{"formula": "Sm₂O₂Te", "sg": "I4/mmm", "case": "temperature: 600 K", "xc": "r²SCAN", "median free path (heat carriers) [nm]": 3.6, "median speed (heat carriers) [km/s]": 2.4, "median lifetime (heat carriers) [ps]": 2.0}
{"formula": "Cd₂ZnSe₂S", "sg": "Cmc2₁", "case": "temperature: 300 K", "xc": "r²SCAN+rVV10", "median free path (heat carriers) [nm]": 180, "median speed (heat carriers) [km/s]": 1.7, "median lifetime (heat carriers) [ps]": 87}